First-principles data

third transition state (TS3) in the aqueous cleavage of the Si-Ge bond of Si(OH)₃-Ge(GeH₃)₃, a cluster model of SiGe, by F⁻, 3 further explicit waters, etchant at 1 mol/L, associative path; at this point: H transfer | ωB97M-V/SMD//B3LYP-D4 | intrinsic atomic orbital charge on the central Si: 1.96 e | intrinsic atomic orbital charge on the leaving Ge: -0.26 e
fifth transition state in the aqueous cleavage of the Si-N bond of SiF3-NHSiH3 (a cluster model of silicon nitride) by H3PO4, 4 further explicit waters, etchant at 1 mol/L, associative path; at this point: Si-N breaks | ωB97M-V/SMD//B3LYP-D4 | intrinsic atomic orbital charge on the central Si: 2.01 e | intrinsic atomic orbital charge on the leaving N: -1.03 e
the second intermediate in the aqueous cleavage of the Si-Si bond of Si(SiH3)(OH)2-SiH3 (a cluster model of silicon) by HF2⁻, 1 further explicit water, etchant at 1 mol/L, associative path; at this point: with the bond broken and a new group on the center | ωB97M-V/SMD//B3LYP-D4 | intrinsic atomic orbital charge on the central Si: 1.60 e | intrinsic atomic orbital charge on the leaving Si: -0.26 e | Si-F Wiberg bond order (new bond): 0.61
third transition state in the aqueous cleavage of the Si-Si bond of Si(SiH3)(OH)2-SiH3 (a cluster model of silicon) by F⁻, 2 further explicit waters, etchant at 1 mol/L, associative path; at this point: H transfer | ωB97M-V/SMD//B3LYP-D4 | intrinsic atomic orbital charge on the central Si: 1.56 e | intrinsic atomic orbital charge on the leaving Si: -0.11 e
second intermediate in the aqueous cleavage of the Si-P bond of SiF3-PH2 (a cluster model of phosphorus-doped silicon) by OH⁻, 3 further explicit waters, etchant at 1 mol/L, associative path; at this point: with the bond broken and a new group on the center | ωB97M-V/SMD//B3LYP-D4 | intrinsic atomic orbital charge on the central Si: 2.11 e | intrinsic atomic orbital charge on the leaving P: -0.53 e | Si-O Wiberg bond order (new bond): 0.91
fourth transition state in the aqueous cleavage of the Si-Si bond of SiHF2-SiH3 (a cluster model of silicon) by HF2⁻ with NH4⁺, 3 further explicit waters, etchant at 1 mol/L, its parts already together, associative path; at this point: 2 H transfers | ωB97M-V/SMD//B3LYP-D4 | intrinsic atomic orbital charge on the central Si: 1.80 e | intrinsic atomic orbital charge on the leaving Si: -0.14 e
third transition state in the aqueous cleavage of the Si-Si bond of Si(OH)3-SiH(SiH3)2 (a cluster model of silicon) by HF, 3 further explicit waters, etchant at 1 mol/L, associative path; at this point: H transfer | ωB97M-V/SMD//B3LYP-D4 | intrinsic atomic orbital charge on the central Si: 2.00 e | intrinsic atomic orbital charge on the leaving Si: -0.30 e
second intermediate in the aqueous cleavage of the Si-Si bond of SiH2(OH)-Si(SiH3)2GeH3 (a cluster model of SiGe) by HF2⁻, 3 further explicit waters, etchant at 1 mol/L, associative path; at this point: with the bond broken and a new group on the center | ωB97M-V/SMD//B3LYP-D4 | intrinsic atomic orbital charge on the central Si: 1.44 e | intrinsic atomic orbital charge on the leaving Si: -0.50 e | Si-F Wiberg bond order (new bond): 0.60
third transition state in the aqueous cleavage of the Si-Si bond of SiH(OH)-Si on an edge of a ten-atom cage cut from silicon and capped with H, as on a (100) face (a cluster model of silicon) by HF2⁻ with NH4⁺, 3 further explicit waters, etchant at 1 mol/L, its parts already together, associative path; at this point: 2 H transfers | ωB97M-V/SMD//B3LYP-D4 | intrinsic atomic orbital charge on the central Si: 1.29 e | intrinsic atomic orbital charge on the leaving Si: -0.23 e
the second intermediate in the aqueous cleavage of the Si-Si bond of SiF2-Si on an edge of a ten-atom cage cut from silicon and capped with H, as on a (100) face (a cluster model of silicon) by OH⁻ with N(CH3)4⁺, 3 further explicit waters, etchant at 1 mol/L, its parts already together, associative path; at this point: with the bond broken and a new group on the center | ωB97M-V/SMD//B3LYP-D4 | intrinsic atomic orbital charge on the central Si: 1.64 e | intrinsic atomic orbital charge on the leaving Si: -0.39 e | Si-O Wiberg bond order (new bond): 0.79